tetragonal Ta2MoRh (space group P4/mmm) by r²SCAN => interband part of Im ε(ω) at a photon energy of 3 eV 20, interband part of Im ε(ω) at a photon energy of 5 eV 16
trigonal Na2Pb2Ge2O7 (space group P-3) by HSE06 => calculated direct band gap 4.15 eV, calculated band gap with SOC 3.61 eV, calculated smallest same-k valence-to-conduction gap with SOC 4.07 eV
tetragonal Zr3VPt12 (space group P4/mmm) by r²SCAN => shortest Pt–Pt distance 2.78 Å, d_NN(V–Pt) 2.78 Å, d_NN(Zr–Pt) 2.82 Å
orthorhombic FrPaZrTe5 (space group Pmma) by r²SCAN+rVV10 => calculated E_g 0.0 eV
Hf2Pd8P (space group Immm) by r²SCAN => volume-normalised absorption cross-section of a small spherical particle in water over 400–700 nm 10 μm²/μm³, volume-normalised absorption cross-section of a small spherical particle in water over 700–1350 nm 5.8 μm²/μm³
C16H16N4 (space group P-1) by r²SCAN+rVV10 => ⟨V_Bader⟩(C) 8.5 Å^3, ⟨V_Bader⟩(H) 6.4 Å^3, ⟨V_Bader⟩(N) 20.1 Å^3
orthorhombic Y3AuC (space group Pnma) by r²SCAN => reflectance at 450 nm 41 %, reflectance at 550 nm 45 %, reflectance at 633 nm 46 %, reflectance at 650 nm 46 %
tetragonal DyFe2B2 (space group I4/mmm) by r²SCAN => total magnetic moment without the 4f contribution 2.98 μB per formula unit, magnetization excluding 4f moments 0.59 T, percent spin polarization at the Fermi level excluding 4f moments 0.00
rhombohedral Fe2(SeO4)3 (space group R-3) by r²SCAN+U => average Fe Bader charge 2.07 e, average Se Bader charge 3.05 e, average O Bader charge -1.11 e
rhombohedral As2Te2S (space group R-3m) by r²SCAN+rVV10 => m_e* 0.14 m_e
orthorhombic YNi6Zn6 (space group Immm) by r²SCAN => number of 4d electrons per yttrium atom in filled states 2.6, band center ε_4d − E_F of occupied Y states -2.80 eV, number of 3d electrons per nickel atom in filled states 9.0, band center ε_3d − E_F of occupied Ni states -1.75 eV, number of 3d electrons per zinc atom in filled states 10, band center ε_3d − E_F of occupied Zn states -7.40 eV
monoclinic La8CuAl2 (space group C2/m) by r²SCAN => number of 5d electrons per lanthanum atom in filled states 2.3, band center ε_5d − E_F of occupied La states -1.27 eV, number of 4f electrons per lanthanum atom in filled states 0.1, band center ε_4f − E_F of occupied La states -0.88 eV, number of 3d electrons per copper atom in filled states 9.6, band center ε_3d − E_F of occupied Cu states -3.27 eV